Calculated properties

We ran r2SCAN on Ta4Mo5 in Fmmm and found that its average volume per atom is 16.6 Å3/atom.

When a neutral Zr-on-Bi antisite in Zr₆RuBi₂ in P31m (calculated in a cell of 27 atoms) is calculated with r2SCAN, the DOS within ~0.4 eV of EF is 0.925 states/eV per atom.

When the (100) surface of GdCo₂B₂C in I4/mmm (film 3.5 angstroms in thickness) is calculated with PBEsol, the DOS within ~0.2 eV of EF is 0.689 states/eV per atom, the near-EF spin polarization is 13.03 % and the highest spin moment of any atom is 6.770 μ_B.

We ran HSE06 on a Ca substitutional on K (site 1 of 2) in K₄Ta₃NbO₁₂ in R3̄m (1 out of 8) and found that its calculated largest spacing between adjacent energy levels near the Fermi level is 3.379 eV and its calculated gap between the highest occupied and lowest unoccupied levels is 0.000 eV.

We ran rev-vdW-DF2 on the (110) surface of BaSiF6 in Fm-3m (15.1 Å film) and found that its E_vac − E_CBM is 2.79 eV.

We ran r2SCAN on Hf substituting for Ti (site 2 of 2) in La4Ti3O12 in R-3 (1 in 6) and found that its lattice parameter a is 5.607 Å, its unit-cell parameter c is 26.27 Å, its mean dopant–neighbour distance over the 6 closest atoms is 2.071 Å and its atomic volume change ΔΩ/Ω0 is 1.837 %.

When a two-dimensional structure of HfTiSSe₃ in C2/m (2-layer stack) is calculated with HSE06+D3, the calculated energy gap is 0.61 eV.

We ran HISS on the (112̄0) surface of Cu₄Al₃ in R3m (film 6.8 angstroms in thickness) (remark: doubtful: it includes the strain energy of another functional's geometry) and found that its surface energy γ is 1.20 J/m^2.

When a Mg substitutional on Ti in C54 TiSi₂ (1 out of 12) is calculated with PBEsol, the energy of substitution is 3.07 eV.

We ran MS-PBEl on a neutral Al vacancy defect (8-fold site) in Ni₃Cu₃Al₂ in R3m (32-atom cell, chemical potentials of the pure elements) (remark: doubtful: it includes the strain energy of another functional's geometry) and found that its E_form is 2.49 eV.

When the (110) surface of Si2CGe in Fmm2 (13.0 Å film) is calculated with r2SCAN, the calculated energy gap is 0.36 eV.

When a (10-10) film of Nb2IrAl3 (about 9 Å thick (on the ordered crystal's own axes), with Cu for the outermost Al) is calculated with r2SCAN, the work function Φ is 4.10 eV.

We ran PBEsol on the (100) surface of HfZrSn₂S₈ in I4̄m2 (film 4.2 angstroms in thickness) and found that its calculated lowest direct band-gap energy E_dir is 1.287 eV.

We ran vdW-DF3-opt1 on Au₃Ag₂In in P6̄m2 and found that its DOS within ~0.2 eV of EF is 0.281 states/eV per atom.

When Pb₇S₃Se₄ in C2/m is calculated with HSE06, the calculated energy gap is 0.79 eV.

We ran PET-OMat-S (machine-learned potential) on TaV7Cr2Mn2 in I4mm and found that its arithmetic mean of the Voigt and Reuss shear moduli is 59.35 GPa, its isotropic Young's modulus in the Voigt–Reuss–Hill (VRH) scheme is 162.1 GPa, its maximum zone-centre phonon frequency ω_max of the modelled cell is 319.9 1/cm, its ΔE_mix vs. P4/mmm V₄CrMn and P4/mmm Ta₄CrMn is 17.14 meV atom⁻¹, its ν (Hill average) is 0.366 and its longitudinal sound speed in the polycrystalline material is 5.916 km/s.

We ran PBEsol on a Zr substitutional on La (site 2 of 3) in La₅NS₄ in C2/m (1 out of 15) and found that its DOS within ~0.4 eV of EF is 0.464 states/eV per atom.

When an Y substitutional on vanadium in V₂GaC MAX phase (6.25% Y-doped) is calculated with r2SCAN, the lattice parameter a is 2.955 Å, the unit-cell parameter c is 12.97 Å, the mean dopant–neighbour distance over the 3 closest atoms is 2.313 Å and the atomic volume change ΔΩ/Ω0 is 4.039 %.

When Pb substituting for Si (next to 3 Ge and 1 Sn) in Sn5Ge4Si3 in P3m1 (1 in 9) is calculated with r2SCAN, the energy of substitution is -0.18 eV.

When PdAu3Sn6 in P3m1 is calculated with PBEsol, the bulk modulus is 86 GPa.

We ran LDA on Bi₆O₃GeS₅ in Cm (two solute atoms near each other) (remark: doubtful: it includes the strain energy of another functional's geometry) and found that its defect–defect interaction energy (negative if attractive) is -1.481 eV.

We ran PBEsol on a (101̄0) surface slab of RuZn₂Si (about 10 Å thick, orientation given in the ordered crystal's axes, with iron in place of the outermost ruthenium) and found that its magnetic moment is 0.12 μB/atom.

We ran MS1 on YScZnIn in F-43m and found that its calculated energy gap is 0.00 eV.

We ran HSE06 on BiGaO₃ in Cm and found that its calculated energy gap is 3.44 eV.

When a neutral Sn vacancy defect (site 2 of 3) in ordered Sn₀.₁₈₇₅Ge₀.₄₃₇₅Si₀.₃₇₅ in Cm (32-atom cell, chemical potentials of the pure elements) is calculated with optB88-vdW (remark: doubtful: it includes the strain energy of another functional's geometry), the E_form is 1.03 eV.

When the (001) surface of Au₆Sn₂Bi in C2/c (film 14.0 angstroms in thickness) is calculated with r2SCAN, the DOS within ~0.2 eV of EF is 0.331 states/eV per atom.

When Pd₁₂AuBi₃ in P4/mmm is calculated with PBEsol, the DOS within ~0.4 eV of EF is 0.538 states/eV per atom.

We ran HSEsol on the (100) surface of Sc₂BiO in P4/nmm (film 10.5 angstroms in thickness) and found that its work function Φ is 3.22 eV.

We ran HSE06 on zircon-type YVO₄ and found that its calculated largest spacing between adjacent energy levels near the Fermi level is 4.448 eV and its calculated gap between the highest occupied and lowest unoccupied levels is 4.448 eV. Measurements on it find a band gap of 3.8 eV.

We ran r2SCAN on a Sb substitutional on Pb (site 3 of 5) in Pb₅SnS₂Te₄ in Pm (1 out of 10) and found that its energy of substitution is 1.67 eV.

When TiFeSi in Pnma is calculated with PBEsol+DMFT, the maximum long-time d-shell magnetic moment in the paramagnetic phase is 0.107 μ_B, the maximum equal-time d-shell moment is 1.680 μ_B and the mass enhancement m*/m is 1.253.

We ran r2SCAN+D3(BJ)-ATM on a Ta substitutional on Te in Ba₂MgTeO₆ in Fm3̄m (1 out of 4) (remark: doubtful) and found that its total magnetization of the cell is 0.329 μ_B and its highest spin moment of any atom is 0.028 μ_B.